Crystal  Functional  Remark  Result
Fm-3m MgO(100) on I4/mcm SrS2(112)  r²SCAN+rVV10  -  work per unit area to separate the interface into two free surfaces 0.658 J/m2; closest atomic contact across the interface 2.54 angstrom; dipole potential step across the interface -0.581 eV
Fm-3m BaTe(100) on P21/c Bi2O3(10-1)  r²SCAN+rVV10  -  work per unit area to separate the interface into two free surfaces 0.379 J/m2; closest atomic contact across the interface 2.60 angstrom; dipole potential step across the interface 0.390 eV
Sn(100) on a SrHfO3(001) substrate  r²SCAN+rVV10  this method failed a lab check: a work of adhesion's change between two substrates  reversible work per unit area to separate the interface into two free surfaces 0.860 J/m2; interfacial work of adhesion (bounded above by 2γ of the metal) 0.862 J/m2; Young's contact angle 63.2 °
R-3m Ti5Al2C3(0001) on C2/m As2Te3(100)  r²SCAN+rVV10  this method failed a lab check: work of separation  work per unit area to separate the interface into two free surfaces 3.20 J/m2
P-6m2 WN(0001) on Pnma TiSi(001)  r²SCAN+rVV10  -  work per unit area to separate the interface into two free surfaces 5.20 J/m2; closest atomic contact across the interface 2.47 angstrom; ΔΦ (WN relative to TiSi) 1.39 eV
I41/amd Sn(100) on P63/mcm Zr5Si3(10-10)  r²SCAN+rVV10  -  work per unit area to separate the interface into two free surfaces 2.60 J/m2; closest atomic contact across the interface 2.92 angstrom; ΔΦ (Sn relative to Zr5Si3) 0.526 eV
F-43m BN(110) on I4/mmm KrF2(101)  r²SCAN+rVV10  -  work per unit area to separate the interface into two free surfaces 2.16 J/m2; closest atomic contact across the interface 1.33 angstrom; dipole potential step across the interface -0.0869 eV
RuAl(110) on an Al-terminated LiAlO2(101) substrate  r²SCAN+rVV10  this method failed a lab check: a work of adhesion's change between two substrates  reversible work per unit area to separate the interface into two free surfaces 1.75 J/m2; interfacial work of adhesion (bounded above by 2γ of the metal) 1.75 J/m2; Young's contact angle 111 °
Pm-3m LaPd3(111) on P63/m Ba4Ta2O9(0001)  r²SCAN+rVV10  this method failed a lab check: work of separation  work per unit area to separate the interface into two free surfaces 1.03 J/m2
Pm-3m TmAu(110) on Cmcm ScGe(001), coincidence cell 2  r²SCAN+rVV10  -  work per unit area to separate the interface into two free surfaces 2.30 J/m2; closest atomic contact across the interface 2.73 angstrom; ΔΦ (TmAu relative to ScGe) -0.0820 eV
Pnma CaSc2O4(001) on P213 FeSi(100)  r²SCAN+rVV10  -  work per unit area to separate the interface into two free surfaces 1.57 J/m2; closest atomic contact across the interface 1.81 angstrom; dipole potential step across the interface -1.26 eV
P-6m2 WN(10-10) on R3m InSe(0001)  r²SCAN+rVV10  this method failed a lab check: work of separation  work per unit area to separate the interface into two free surfaces 0.336 J/m2
Fd-3m Si(100) on Fm-3m NaCl(100), coincidence cell 2  r²SCAN+rVV10  -  work per unit area to separate the interface into two free surfaces 0.296 J/m2; closest atomic contact across the interface 2.28 angstrom; dipole potential step across the interface 1.34 eV
Fd-3m MgIn2S4(100) on P4/nmm WO3(001)  r²SCAN+rVV10  -  work per unit area to separate the interface into two free surfaces 1.02 J/m2; closest atomic contact across the interface 2.00 angstrom; dipole potential step across the interface 0.226 eV
R-3c RhF3(0001) on P4/mmm Ca3BN3(110)  r²SCAN+rVV10  -  work per unit area to separate the interface into two free surfaces 3.09 J/m2; closest atomic contact across the interface 1.84 angstrom; dipole potential step across the interface 3.67 eV
P63/mmc LiNbO2(0001) on P63/mmc WSe2(0001)  r²SCAN+rVV10  -  work per unit area to separate the interface into two free surfaces 0.548 J/m2; closest atomic contact across the interface 2.82 angstrom; dipole potential step across the interface -2.39 eV
P4/nmm PrOBr(001) on Fm-3m GeTe(100)  r²SCAN+rVV10  -  work per unit area to separate the interface into two free surfaces 0.370 J/m2; closest atomic contact across the interface 3.15 angstrom; dipole potential step across the interface 0.0740 eV
Pbcn Mo2C(010) on Pm-3m CsCl(110)  r²SCAN+rVV10  this method failed a lab check: work of separation  work per unit area to separate the interface into two free surfaces 0.669 J/m2
Im-3m Ta(100) on Fm-3m LaS(100)  r²SCAN+rVV10  -  work per unit area to separate the interface into two free surfaces 1.80 J/m2; closest atomic contact across the interface 2.50 angstrom; ΔΦ (Ta relative to LaS) 1.95 eV
Cmcm ZrSi2(010) on Pm-3m SrMnO3(100)  r²SCAN+rVV10  this method failed a lab check: work of separation  work per unit area to separate the interface into two free surfaces 5.55 J/m2
Fm-3m MgS(100) on Pnma Ba3GeO(010)  r²SCAN+rVV10  -  work per unit area to separate the interface into two free surfaces 0.725 J/m2; closest atomic contact across the interface 1.95 angstrom; dipole potential step across the interface 1.16 eV
Pnnm Pd2B(101) on P6222 NbGe2(0001)  r²SCAN+rVV10  -  work per unit area to separate the interface into two free surfaces 2.69 J/m2; closest atomic contact across the interface 2.36 angstrom; ΔΦ (Pd2B relative to NbGe2) 0.723 eV
Pm-3m FeRh(110) on Fm-3m TaN(100), fit 2  r²SCAN+rVV10  -  work per unit area to separate the interface into two free surfaces 3.09 J/m2; closest atomic contact across the interface 2.49 angstrom; ΔΦ (FeRh relative to TaN) 1.73 eV
P213 PtAl(111) on Pnma SrZnO2(001)  r²SCAN+rVV10  this method failed a lab check: work of separation  work per unit area to separate the interface into two free surfaces 2.10 J/m2
Pm-3m YPd3(111) on P63/mmc Zr(0001)  r²SCAN+rVV10  -  work per unit area to separate the interface into two free surfaces 3.71 J/m2; closest atomic contact across the interface 2.73 angstrom; ΔΦ (YPd3 relative to Zr) -0.256 eV
Pm-3n Mo3Si(100) on Im-3m V(110), fit 3  r²SCAN+rVV10  -  work per unit area to separate the interface into two free surfaces 5.37 J/m2; closest atomic contact across the interface 2.19 angstrom; ΔΦ (Mo3Si relative to V) -0.845 eV
P63/mmc MoS2(0001) on I4/mmm KrF2(112)  r²SCAN+rVV10  -  work per unit area to separate the interface into two free surfaces 0.173 J/m2; closest atomic contact across the interface 2.96 angstrom; dipole potential step across the interface -0.626 eV
F-43m SiC(111)A on P42/nmc HfO2(101), coincidence cell 3  r²SCAN+rVV10  -  work per unit area to separate the interface into two free surfaces 2.41 J/m2; closest atomic contact across the interface 1.71 angstrom
I4/mmm Sr4P2O(001) on Fm-3m BaSe(100)  r²SCAN+rVV10  -  work per unit area to separate the interface into two free surfaces 1.05 J/m2; closest atomic contact across the interface 3.01 angstrom; dipole potential step across the interface -0.0311 eV
Pm-3m MgAu(100) on P4/nmm PbBrF(001)  r²SCAN+rVV10  this method failed a lab check: work of separation  work per unit area to separate the interface into two free surfaces 0.629 J/m2
Pm-3m ScRh3(100) on Fm-3m TaN(100)  r²SCAN+rVV10  -  work per unit area to separate the interface into two free surfaces 4.04 J/m2; closest atomic contact across the interface 2.32 angstrom; ΔΦ (ScRh3 relative to TaN) 1.87 eV
P41212 TeO2(110) on Pmn21 Ag3AsS4(010)  r²SCAN+rVV10  -  work per unit area to separate the interface into two free surfaces 0.430 J/m2; closest atomic contact across the interface 2.46 angstrom; dipole potential step across the interface -0.507 eV